Calculated properties

1. Ag<sub>2</sub>SnSb in C2/m, No. 12: r²SCAN CIELAB lightness L* 85, a* value 1, CIELAB b* (+ yellow, − blue) 2, colour coordinate C* (CIELAB) 2
2. Y<sub>3</sub>NbO<sub>7</sub> in C222<sub>1</sub>, No. 20: r²SCAN energy separation between the two highest valence bands 0.08 eV